Calculated properties

amorphous indium gallium zinc oxide with an atomic ratio of In:Ga:Zn = 1:3:2, random O atom, defect-free | r²SCAN with a full core hole (remark: such values missed their lab check; a learned potential made the glass) | site-averaged O K-edge XANES onset energy (32 sites, 0.25 Mb cross-section criterion, 1 eV broadening, energy scale aligned with the measured ZnO peak) 532.35 eV | O K-edge XANES onset energy (minimum across 32 sites, 0.25 Mb cross-section criterion, 1 eV broadening, energy scale aligned with the measured ZnO peak) 531.23 eV | maximum O K-edge absorption onset over 32 sites (cross-section threshold 0.25 Mb, 1 eV broadening, calibrated to the measured ZnO peak) 533.34 eV | site-to-site variation in the oxygen K-edge onset (1σ, 32 sites) 0.53 eV | ⟨E_onset⟩ of O K-edge XAS over the 8 sites bound to 2 Ga and 1 Zn (σ = 0.25 Mb, 1 eV smearing, energy scale set by the measured ZnO peak) 532.57 eV | average K-edge X-ray absorption threshold of the 6 oxygen sites bound to 3 Ga, taken where the cross section reaches 0.25 Mb with 1 eV broadening and calibration against the measured peak of ZnO 532.96 eV
C (space group Fd-3m), vacancy of C, net spin 0 μB at charge +2 and 1 μB at charge +1 | DD-r²SCAN (remark: such values missed their lab check) | emission FWHM at 0 K for electron capture in charge state +2 0.26 eV
cubic AlP, Sb atom occupying a P lattice site, neutral charge state | HSE06 hybrid DFT | d_Sb–Al (4 nearest Al) 2.56 Å | longitudinal force constant ΦL(Sb–Al) for the 4 Al atoms nearest to Sb 7.4 eV/Å²
clean Ru(0001), ordered monolayer of the phosphonic acid C12H27O3P (R-PO(OH)2 → RPO3* + H2, R = dodecyl), areal density 4.54 nm⁻², 2-molecule supercell | rev-vdW-DF2 (remark: this kind of calculation missed its lab check) | height of the monolayer's topmost atom above that of the uncoated surface, excluding hydrogen atoms 15.4 Å
polar o-phase HfO2 with Zr on 50% of cation sites, the dopants occupying neighbouring cation planes one after another, perpendicular to the Pca2_1 c axis, Hf16Zr16O64 supercell, zero stress | r²SCAN+rVV10 (remark: not checked against measurements) | Hill bulk modulus, BH 221 GPa | Hill-averaged shear modulus 116 GPa
reduced-density amorphous InGaZnO4 (ρ = 5.24 g cm⁻³), O atom (bonded to 2 In and 1 Ga at 1.84 to 2.12 Å), quenched structure 1, no defects | r2SCAN meta-GGA (remark: such values missed their lab check; a learned potential made the glass) | C_Q(¹⁷O) 4.47 MHz | EFG tensor asymmetry 0.11
hydroxylated monoclinic HfO2(-111), with 2.3 terminal OH and 2.3 bridging OH per nm², surface O atom (bonded to H and Hf, and to Hf of the adsorbate; 0.1 Å above the adsorbate-free surface's top heavy atom) beside the adsorbed product of the step O-HfBr3* + H2O → O-HfBr2(OH)* + HBr (earlier: HfBr4 binds at O-H and loses Br as HBr), coverage 0.76 per nm² | r²SCAN ΔSCF on r²SCAN+rVV10 geometries (remark: its lab check passed, but had no case like this; the product may have lower forms) | O 1s binding energy (referenced to the vacuum level of the adsorbate-free surface, calibrated to one measured line) 536.85 eV | EB(O 1s) − EB(substrate O 1s) 1.64 eV | ΔBE_initial(O 1s) vs. substrate peak 0.74 eV | O 1s XPS shift due to final-state effects, measured from the substrate's own peak 0.90 eV
the reaction MoO2I2(g) + 2/9 (CH3)3CNH2(g) → Mo(s) + 8/9 CO2(g) + 1/9 N2(g) + 2/9 H2O(g) + 2 HI(g) | RPBE//rev-vdW-DF2 (remark: this method missed its lab check, putting depositions too far uphill) | electronic energy of reaction 2.06 eV | free energy change of the reaction at 200 °C, 1 bar of each gas 0.61 eV | free energy change of the reaction at 300 °C, 1 bar of each gas 0.35 eV | free energy change of the reaction at 400 °C, 1 bar of each gas 0.10 eV
the gas-phase reaction In(OEt)3 → InH(OEt)2 + MeCHO | ωB97M-V//PBE0-D3(BJ) (remark: not checked against measurements) | enthalpy of activation at 298 K (one step) 124.7 kJ mol⁻¹ | one-step Gibbs energy of the transition state relative to the reactants at 298 K and 1 bar 126 kJ mol⁻¹ | one-step Gibbs energy of the transition state relative to the reactants at 500 K and 1 bar 125 kJ mol⁻¹ | one-step Gibbs energy of the transition state relative to the reactants at 700 K and 1 bar 125 kJ mol⁻¹
a-SiO2 (4.1 OH/nm²), reaction O-H* + Ta(NMe2)5 → O-Ta(NMe2)4* + HNMe2 (Ta(NMe2)5 = pentakis(dimethylamido)tantalum) at a full inhibitor layer of bis(dimethylamino)dimethylsilane (bound by SiMe2(NMe2)2 + H* → SiC4H12N* + C2H7N; 2.1 per nm²), in-plane cell area 1.45 nm² | r²SCAN+rVV10 (remark: an unconfirmed saddle; one patch of a glass that a learned potential made; the slab has a lower form) | r‡(H–N) for the reacting atoms 1.06 Å | r‡(Ta–O) for the reacting atoms 2.98 Å | r‡(O–H) for the reacting atoms 1.58 Å | r‡(Ta–N) for the reacting atoms 2.22 Å
gaseous Ti(allyl)Cl2, name: (allyl)dichlorotitanium | ωB97M-V//ωB97X-D3(BJ) (remark: not checked against measurements; a ground state's spin is unsure) | adiabatic electron affinity 1.48 eV
gas-phase reaction InH2F → InH + HF | ωB97M-V//PBE0-D3(BJ) (remark: not checked against measurements) | enthalpy of activation at 298 K (one step) 182.5 kJ mol⁻¹ | one-step Gibbs energy of the transition state relative to the reactants at 298 K and 1 bar 181 kJ mol⁻¹ | one-step Gibbs energy of the transition state relative to the reactants at 500 K and 1 bar 180 kJ mol⁻¹ | one-step Gibbs energy of the transition state relative to the reactants at 700 K and 1 bar 180 kJ mol⁻¹
NF2 + H⁻ channel of DEA to gaseous NHF2 | r²SCAN-D4//ωB97X-D3(BJ) (remark: not checked against measurements) | reaction threshold energy from thermochemistry at 0 K 2.17 eV
the aqueous cleavage of the Si-H bond of Si(GeH3)(OH)2-H (a cluster model of SiGe) by water, 3 further explicit waters, in pure water, an alternative to the lowest path found, associative path | PBE0-D3(BJ)/SMD//B3LYP-D4 (remark: this method missed its lab check) | Δ‡G at 25 °C (greatest increase from the reactants or any preceding local minimum) 90.9 kJ mol⁻¹
amorphous indium gallium zinc oxide with an atomic ratio of In:Ga:Zn = 2:1:1, O atom (bonded to 3 In and 1 Zn; 3.24 Å from the defect) at interstitial H (charge -1; as a hydroxyl; nearest metals Ga at 2.4 Å, In at 2.5 Å, In at 2.6 Å, Zn at 2.7 Å and In at 3.0 Å) | r2SCAN meta-GGA (remark: such values missed their lab check; a learned potential made the glass; it may ionize in a larger cell; metals trap two of the electrons, and in HSE06 such forms are almost never as stable as charge +1) | C_Q(¹⁷O) 1.96 MHz | EFG tensor asymmetry 0.83
second transition state in the aqueous cleavage of the Zn-O bond of Zn(OH)(H2O)2-OIn(OH)2(H2O) (a cluster model of an oxide of In, Ga, Zn or Sn, such as IGZO or ITO) by HCl, 3 further explicit waters, etchant at 1 mol/L, its parts already together, a path on which the metal first binds the new group; at this point: Zn-O breaks | B3LYP-D4/C-PCM | Zn-O bond distance (bond to the leaving group) 2.914 Å | unsigned wavenumber of the imaginary mode 82 cm-1
gas-phase elimination of an atomic bromine anion from CuBr2⁻ to leave CuBr | ωB97M-V//ωB97X-D3(BJ) (remark: not checked against measurements; the double hybrid and the other functionals disagree) | 0 K dissociation energy 2.95 eV
[Cu(CH4N2S)(H2O)3]⁺(aq), distorted tetrahedral, singlet, ligand bound by 1 S; ligand, in any protonation state: thiourea | ωB97M-V/SMD//B3LYP-D4 with no outer waters | IAO-derived charge on the copper atom 0.68 e | intrinsic atomic orbital charge on the thiourea ligand 0.14 e | average IAO charge per water ligand 0.06 e | max q_IAO(H) 0.430 e
Σ51 (117)[1-10] symmetric tilt grain boundary in CsCl-type RuAl | r2SCAN meta-GGA (remark: not checked against measurements) | GBE 1.546 J m⁻² | ΔV/A 0.19 Å
the aqueous cleavage of the Si-O bond of SiF2-O in the ring SiF2O(SiH2O)2 (a cluster model of strained SiO2) by OH⁻, 3 further explicit waters, etchant at 1 mol/L, associative path | B3LYP-D4/C-PCM (remark: this method missed its lab check) | increase in Gibbs energy at 25 °C across the pair of points setting the barrier in ωB97M-V 28.5 kJ mol⁻¹
c-Si, substitutional Ir, charge 0, spin 1/2, about C3v symmetry, nucleus: Si with 4 Si at 2.35 to 2.36 Å, 6.01 Å from the atom with the most spin, mean of 3 alike | r²SCAN on HSE06 geometries (remark: the isotropic part lacks core polarization) | ²⁹Si Fermi contact term -19.1 MHz | silicon-29 dipolar hyperfine coupling constant (A∥ − A_iso)/2 -2.17 MHz
free-standing (112) slab of tetragonal (P42/nmc) ZrO2 with 8 cation layers, orientation given for a 3.6 × 3.6 × 5.2 Å bulk cell, 1×2 slab cell, adsorbate-free | r²SCAN+rVV10 (remark: not checked against measurements; it may have no barrier to the lower form; only metastable) | separation of cation layers 7 and 8 (layer 1 at the face with the higher vacuum level) 1.452 Å
single In_Al defect 4.7 Å beneath the Al-terminated (001) surface of θ-CuAl2 | rev-vdW-DF2 | vertical position of In above the clean surface's outermost atoms -4.66 Å | In off-centering distance 0.10 Å | shortest In–Cu distance 2.67 Å | shortest In–Al distance 2.80 Å | Bader charge of the indium atom -0.13 e | largest host-lattice atomic displacement u_max 0.18 Å
product complex of the gas-phase protolysis Ir(C2H4)2Cp + HI → Ir(C2H4)2I + CpH, spin singlet | PBE0-D3(BJ)//ωB97X-D3(BJ) (remark: not checked against measurements) | relative enthalpy at 298 K (vs. separated reactants) -50.0 kJ mol⁻¹
Co (space group P63/mmc), Mn on Co's site at the prismatic ⟨a⟩ edge dislocation, Burgers vector 1/3⟨11-20⟩, line along [0001], glide plane (1-100), one defect per 8.2 Å of line | RPBE | Mn nearest-neighbour distance in bulk 2.51 Å | Löwdin partial charge of Mn in bulk material 0.37 e
polar orthorhombic (Pca21) HfO2 with Ce on 18.8% of the cation sites, stress-free, one quasi-random Hf26Ce6O64 cell, single domain, axis 1 the long one and 3 along the polarization as counted from fluorite | GGA-PBEsol (remark: not checked against measurements) | stiffness coefficient C44 80 GPa | stiffness coefficient C55 74 GPa | stiffness coefficient C66 107 GPa
Co(CO)3 + SiH2Cl2 → Co(SiH2Cl)Cl(CO)3 (gas phase, oxidative addition) | transition-state theory with Eckart tunneling on ωB97M-V//ωB97X-D3(BJ) (remark: this method missed its lab check on rates; may be far slower at low pressure) | log10 rate constant (cm3 molecule-1 s-1, 100 °C, high-P limit) -15.9 | log10 rate constant (cm3 molecule-1 s-1, 200 °C, high-P limit) -15.6 | log10 rate constant (cm3 molecule-1 s-1, 300 °C, high-P limit) -15.5 | log10 rate constant (cm3 molecule-1 s-1, 400 °C, high-P limit) -15.3
amorphous indium gallium zinc oxide with an atomic ratio of In:Ga:Zn = 3:1:1, In atom (bonded to 6 O; 2.58 Å from the defect) at interstitial H (charge +1; as a hydroxyl; nearest metals Zn at 2.4 Å, In at 2.6 Å, Ga at 2.7 Å, In at 3.1 Å and In at 3.1 Å) | LAK on r²SCAN geometries (remark: such values missed their lab check, which had only other elements; a learned potential made the glass) | ¹¹⁵In nuclear quadrupole coupling constant (C_Q) 130 MHz
amorphous Ga-Zn oxide (Ga:Zn = 1:1), Zn atom (neighbours O at 1.92, 1.94 and 2.04 Å; H at 1.84 Å; nearest metal Ga at 2.89 Å; 1.84 Å from the defect) at an O vacancy holding one H (charge 0; as H on metal; the missing O was bonded to 2 Ga and 2 Zn; nearest metals Ga at 1.6 Å, Ga at 1.7 Å, Zn at 2.1 Å, Zn at 2.4 Å and Zn at 2.9 Å) | r2SCAN meta-GGA (remark: a learned potential made the glass; this form is never the stable one in HSE06) | s-projected atomic spin population (PAW sphere) 0.008 electrons | p-electron spin moment of the atom within its PAW sphere 0.013 electrons | atomic d spin population ρd within the PAW radius 0.008 electrons
AlN (space group P63mc, hexagonal), knocked-on nitrogen atom, hexagonal wurtzite lattice, struck atom bound to 4 aluminum atoms, cell of 192 atoms at 0 K, a single 22.6 eV recoil in the [0.45 -1 0.55 0.56] direction, 32° from heading straight for a bonded atom, initial line of flight missing the aluminum atom 1.6 Å ahead by 1.0 Å | r²SCAN molecular dynamics | distance of the primary knock-on atom (PKA) from its initial position at 26.71 fs 2.47 Å | distance of the primary knock-on atom (PKA) from its initial position at 38.42 fs 3.05 Å | distance of the primary knock-on atom (PKA) from its initial position at 58.34 fs 3.62 Å | distance of the primary knock-on atom (PKA) from its initial position at 87.94 fs 3.42 Å | distance of the primary knock-on atom (PKA) from its initial position at 132.23 fs 3.89 Å | distance of the primary knock-on atom (PKA) from its initial position at 195.26 fs 3.61 Å
gaseous bromine trifluoride (BrF3), Br atom (bonded to 3 F), isolated, in vacuum | r²SCAN+rVV10 | distance from Br to its nearest bonded F neighbour 1.74 Å | maximum Br–F bond length 1.83 Å
the aqueous cleavage of the Si-N bond of Si(NH2)3-NHSiH3 (a cluster model of silicon nitride) by water (helped by HF), 3 further explicit waters, etchant at 1 mol/L, associative path | r²SCAN-D4/SMD//B3LYP-D4 (remark: this method missed its lab check; the change with temperature is unreliable; ωB97M-V's Si-N barriers are far below those from measured etch rates) | decadic logarithm of the Eyring–Polanyi rate per bond in s⁻¹ at 80 °C with etchant at 1 mol dm⁻³ 7.8